Computed values

Formula & Symmetry & Method & G [GPa] & Young's modulus of elasticity [GPa] \\
\hline
CaLaLuO2F4 & P3m1 & r²SCAN & 52 & 136 \\